1. Ta2Ga3 [C2/m]: r2SCAN wavelength (dip in reflectance) 410 nm, reflectance (dip in reflectance) 48 %